Computed values

clean ruthenium (0001) surface, reaction Ru(tmm)(CO)3 → Ru(tmm)(CO)2* + CO* (Ru(tmm)(CO)3 = tricarbonyl(trimethylenemethane)ruthenium) at a full inhibitor layer of p-toluidine (bound by toluidine → C7H8N* + ½ H2; 1.9 per nm²), less one molecule per cell,, surface cell area 1.57 nm² by optB88-vdW//r2SCAN+rVV10 (remark: not checked against measurements) → reaction energy (from the separated reactants to the adsorbed products) -3.41 eV
pristine C54-TiSi₂(001), reaction C5H4N* + H2 → pyridine + H* at a full inhibitor layer of pyridine (bound by pyridine → C5H4N* + H*; 3.8 per nm²), surface cell area 1.57 nm² by rev-vdW-DF2//r2SCAN+rVV10 (remark: r2SCAN+rVV10 missed its lab check on layers' densities and losses; the slab has a lower form) → reaction energy (from the separated reactants to the separated products, with the surface annealed) 1.32 eV
clean molybdenum (110) surface, reaction MoO2Cl2 → MoO2Cl* + Cl* at a full inhibitor layer of pinacolborane (bound by HBpin → BC6H12O2* + ½ H2; 2.6 per nm²), less one molecule per cell,, surface cell area 1.54 nm² by r2SCAN+rVV10 (remark: not checked against measurements) → reaction energy (from the separated reactants to the adsorbed products) -5.68 eV
NH₂/H-terminated Si(100)-(2×1) (one of each per dimer, all NH₂ on the same side of the dimer row), reaction Si-H* + HfCp(NMe2)3 → Si-Hf(C5H5)(NMe2)2* + HNMe2 (HfCp(NMe2)3 = (cyclopentadienyl)tris(dimethylamido)hafnium), surface cell area 1.18 nm² by r2SCAN+rVV10 (remark: not checked against measurements) → reaction energy (from the separated reactants to the adsorbed products) -0.16 eV, reaction energy (from the separated reactants to the separated products) 0.10 eV, desorption energy of the gaseous product 0.26 eV
W(110)-(2×1)-O (0.5 ML, threefold hollow sites), reaction Hf(NMe2)4 → C8H23HfN4* + H* (by C-H scission, on the surface's metal atoms; Hf(NMe2)4 = tetrakis(dimethylamido)hafnium) at a full inhibitor layer of (dimethylamino)trimethylsilane (bound by SiMe3(NMe2) → SiC3H9* + C2H6N*; 1.2 per nm²), surface cell area 1.70 nm² by r2SCAN+rVV10 (remark: not checked against measurements; a product has no bond to the surface, and might desorb) → reaction energy (from the separated reactants to the adsorbed products) -0.28 eV
β-Si3N4(0001) with 6.0 Si-H and 6.0 NH per nm², reaction N-H* + Hf(NMe2)4 → N-Hf(NMe2)3* + HNMe2 (Hf(NMe2)4 = tetrakis(dimethylamido)hafnium), 1.50 nm² cell by rev-vdW-DF2//r2SCAN+rVV10 (remark: not checked against measurements; the gaseous product is hardly bound there) → reaction energy (from the separated reactants to the adsorbed products) 0.23 eV
clean platinum (111) surface, reaction Hf(MeCp)2Me(OMe) → C14H19HfO* + H* (by C-H scission; Hf(MeCp)2Me(OMe) = methoxo(methyl)bis(methylcyclopentadienyl)hafnium), surface cell area 1.07 nm² by rev-vdW-DF2//r2SCAN+rVV10 (remark: not checked against measurements; its electronic state is in doubt) → reaction energy (from the separated reactants to the adsorbed products) -1.81 eV
4H-SiC(0001) with each outermost Si atom capped by a single OH, reaction O-H* + Hf(MeCp)2Me(OMe) → O-Hf(MeCp)2(OMe)* + CH4 (Hf(MeCp)2Me(OMe) = methoxo(methyl)bis(methylcyclopentadienyl)hafnium), surface cell area 0.98 nm² by HSE06-D3(BJ)//r2SCAN+rVV10 (remark: not checked against measurements; on the hexagonally stacked one of this polytype's two terraces) → reaction energy (from the separated reactants to the adsorbed products) -1.26 eV, reaction energy (from the separated reactants to the separated products) -1.05 eV, reaction energy (from the separated reactants to the separated products, with the surface annealed) -1.63 eV, desorption energy of the gaseous product 0.21 eV